According to PET-MAD-S 1.6 (machine-learned potential), a substitutional Au impurity at the Zn site in kesterite-type copper zinc germanium sulfide (1 out of 4) has a substitution energy of 2.2 eV.

According to HSE06, Sc₅As₄Se (010) (space group Immm) (thickness t = 10.8 Å) has a density of states within about 0.2 eV of the Fermi energy of 0.196 states/eV per atom.

According to LAK, FrICl₂ (112̄0) (space group R3̄m) (thickness t = 9.5 Å) has an IP of 6.1 eV.

At the r2SCAN level, FeNiCu₂ (110) (space group P4mm) (thickness t = 5.3 Å) shows a surface energy per unit area of 2.0 J m-2.